{"compound": "SiH3I adsorbed on Co/Si-terminated CoSi2(110)", "method": "rev-vdW-DF2", "shortest Si-Co distance (adsorbate Si, surface Co) [Å]": 2.21, "shortest bond from adsorbate Si to surface Si [Å]": 2.91, "shortest H-Co distance (adsorbate H, surface Co) [Å]": 1.57, "shortest I-Co distance (adsorbate I, surface Co) [Å]": 2.68, "shortest I-Si distance (adsorbate I, surface Si) [Å]": 2.83, "maximum Si-H bond length within the adsorbate [Å]": 1.77}